{"compound": "ZnPdHf₄", "space_group": "Cmmm, #65", "method": "PBEsol", "lowest optical phonon at the zone centre (negative if imaginary) [cm⁻¹]": 71.33}
{"compound": "GaCo₂Y₃", "space_group": "P4/mmm, #123", "system": "on the lattice of Sc3Co2Ga", "method": "PBEsol", "lowest optical phonon at the zone centre (negative if imaginary) [cm⁻¹]": 83.36}
{"compound": "Mn2GeSe4", "space_group": "I-42m", "method": "r2SCAN", "remark": "doubtful: it relaxed to a cell whose proportions differ from the given one's by over 8%", "lowest optical phonon at the zone centre (negative if imaginary) [cm⁻¹]": 59.85}
{"compound": "WNi4", "space_group": "R-3m", "system": "on the lattice of WPd4", "method": "r2SCAN", "lowest optical phonon at the zone centre (negative if imaginary) [cm⁻¹]": 42.86}
{"compound": "GaInAg₂SSe₃", "space_group": "P1, #1", "method": "r2SCAN", "lowest optical phonon at the zone centre (negative if imaginary) [cm⁻¹]": 22.84}
{"compound": "MoV₄Zr", "space_group": "F4̄3m, #216", "method": "PET-MAD-S 1.6 (machine-learned potential)", "lowest optical phonon at the zone centre (negative if imaginary) [cm⁻¹]": 180.8}
{"compound": "MgHgGe2As4", "space_group": "I-4", "method": "vdW-DF2", "lowest optical phonon at the zone centre (negative if imaginary) [cm⁻¹]": 39.92}
{"compound": "BaLa2ZnTe5", "space_group": "I4/mcm", "method": "r2SCAN", "lowest optical phonon at the zone centre (negative if imaginary) [cm⁻¹]": 34.28}
{"compound": "Au3Cu", "space_group": "Pm-3m", "system": "-2% biaxial strain in the (110) plane", "method": "PET-MAD-S 1.6 (machine-learned potential)", "lowest optical phonon at the zone centre (negative if imaginary) [cm⁻¹]": 75.21}
{"compound": "AlNb4", "space_group": "I4/m", "method": "PBEsol", "lowest optical phonon at the zone centre (negative if imaginary) [cm⁻¹]": 116.6}
{"compound": "GaPd₂SrP", "space_group": "I4mm, #107", "method": "PET-OMAD-S (machine-learned potential)", "lowest optical phonon at the zone centre (negative if imaginary) [cm⁻¹]": 91.87}
{"compound": "AuNbTi₂", "space_group": "P4/mmm, #123", "method": "PBEsol", "lowest optical phonon at the zone centre (negative if imaginary) [cm⁻¹]": 114.4}
{"compound": "TbCuP2", "space_group": "I-4m2", "method": "PET-OMat-S (machine-learned potential)", "lowest optical phonon at the zone centre (negative if imaginary) [cm⁻¹]": 70.50}
{"compound": "ordered Rb₀.₈K₀.₂H", "space_group": "R3̄m, #166", "method": "PET-OMat-S (machine-learned potential)", "lowest optical phonon at the zone centre (negative if imaginary) [cm⁻¹]": 32.09}
{"compound": "Si", "space_group": "C2/m", "system": "at 0.5 GPa", "observed": "Si (diamond, Fd-3m) at ambient pressure: thermal conductivity = 1.5 W/(cm K)", "method": "PBEsol", "lowest optical phonon at the zone centre (negative if imaginary) [cm⁻¹]": 67.95, "mean lattice thermal conductivity at 300 K [W/(m K)]": 46.93, "mean lattice thermal conductivity at 300 K with a single isotope of each element [W/(m K)]": 48.34}
{"compound": "Ag₄PdRh", "space_group": "Pmmm, #47", "method": "HSE06", "lowest optical phonon at the zone centre (negative if imaginary) [cm⁻¹]": 51.31}